{"formula": "gas-phase DEA channel InCl2(NiPr2) + e⁻ → InCl2⁻ + NiPr2", "xc": "B2GP-PLYP-D3(BJ)//ωB97X-D3(BJ)", "remark": "not checked against measurements", "thermochemical threshold energy at 0 K [eV]": -0.84}
{"formula": "dissociative (e,2e) reaction of gas-phase Te(CF3)Cl leading to neutral Te(CF3) and the Cl⁺ ion", "xc": "B2GP-PLYP-D3(BJ)//ωB97X-D3(BJ)", "remark": "not checked against measurements", "thermochemical threshold energy at 0 K [eV]": 15.37}
{"formula": "gas-phase dissociative electron attachment e⁻ + SiH3(dmae) → SiH2(dmae) + H⁻", "case": "dmae: 2-dimethylaminoethoxo", "xc": "r2SCAN-D4//ωB97X-D3(BJ)", "remark": "not checked against measurements", "thermochemical threshold energy at 0 K [eV]": 2.92}
{"formula": "electron-induced heterolytic cleavage MnOCl2 → MnOCl⁺ + Cl⁻ with isomerization of the cation in the gas phase", "xc": "r2SCAN-D4//ωB97X-D3(BJ)", "remark": "not checked against measurements; a ground state's spin is unsure", "thermochemical threshold energy at 0 K [eV]": 10.14}
{"formula": "gas-phase dissociative electron attachment e⁻ + ScCl2(OEt) → ScCl2 + OEt⁻", "xc": "ωB97M-V//ωB97X-D3(BJ)", "remark": "not checked against measurements; unsure, as CCSD(T) disagrees", "thermochemical threshold energy at 0 K [eV]": 3.41}
{"formula": "gas-phase dissociative ionization e⁻ + ZnEt(OEt) → Zn(OEt)⁺ + C2H5 + 2 e⁻", "xc": "B2GP-PLYP-D3(BJ)//ωB97X-D3(BJ)", "remark": "not checked against measurements", "thermochemical threshold energy at 0 K [eV]": 11.06}
{"formula": "the gas-phase dissociative electron attachment e⁻ + TaO2I → TaO2⁻ + I", "xc": "B2GP-PLYP-D3(BJ)//ωB97X-D3(BJ)", "remark": "not checked against measurements", "thermochemical threshold energy at 0 K [eV]": 1.15}
{"formula": "gas-phase dissociative electron attachment e⁻ + Ni(CO)2(CNMe) → Ni(CO)2 + CNMe⁻ (as loosely held pieces)", "case": "CNMe: methyl isocyanide", "xc": "r2SCAN-D4//ωB97X-D3(BJ)", "remark": "not checked against measurements", "thermochemical threshold energy at 0 K [eV]": 1.94}
{"formula": "gas-phase ion-pair formation e⁻ + GeMe3(NH2) → GeMe2(NH2)⁺ + CH3⁻ + e⁻", "xc": "CCSD(T)//ωB97X-D3(BJ)", "remark": "not checked against measurements", "thermochemical threshold energy at 0 K [eV]": 9.27}
{"formula": "electron-induced heterolytic cleavage PtCl(CO) → Pt(CO)⁺ + Cl⁻ in the gas phase", "xc": "CCSD(T)//ωB97X-D3(BJ)", "remark": "not checked against measurements", "thermochemical threshold energy at 0 K [eV]": 8.75}
{"formula": "gas-phase dissociative ionization e⁻ + GaMe(O2CH) → Ga(O2CH) + CH3⁺ + 2 e⁻", "xc": "PBE0-D3(BJ)//ωB97X-D3(BJ)", "remark": "not checked against measurements", "thermochemical threshold energy at 0 K [eV]": 11.07}
{"formula": "the gas-phase dissociative electron attachment e⁻ + AlMe2F → AlMe2⁻ + F", "xc": "CCSD(T)//ωB97X-D3(BJ)", "remark": "not checked against measurements", "thermochemical threshold energy at 0 K [eV]": 5.98}
{"formula": "polar dissociation of an isolated WF(NH2) molecule to WF⁺ and NH2⁻ by electron impact", "xc": "CCSD(T)//ωB97X-D3(BJ)", "remark": "not checked against measurements; a ground state's spin is unsure", "thermochemical threshold energy at 0 K [eV]": 11.72}
{"formula": "the gas-phase ion-pair formation e⁻ + Zn(NMe2)2 → Zn(NMe2)⁺ + NMe2⁻ + e⁻", "xc": "PBE0-D3(BJ)//ωB97X-D3(BJ)", "remark": "not checked against measurements", "thermochemical threshold energy at 0 K [eV]": 9.56}
{"formula": "the gas-phase dissociative ionization e⁻ + BMeI2 → BMeI⁺ + I + 2 e⁻", "xc": "CCSD(T)//ωB97X-D3(BJ)", "remark": "not checked against measurements", "thermochemical threshold energy at 0 K [eV]": 9.96}
{"formula": "the gas-phase ion-pair formation e⁻ + SnMeBr → SnBr⁺ + CH3⁻ + e⁻", "xc": "PBE0-D3(BJ)//ωB97X-D3(BJ)", "remark": "not checked against measurements", "thermochemical threshold energy at 0 K [eV]": 9.48}